We ran rev-vdW-DF2 on the CCH2CH2CCCHCHC adsorbate on Ru(0001) (remark: this method missed its lab check) and found that its energy of formation from CH4(g) and H2(g) is 6.57 eV.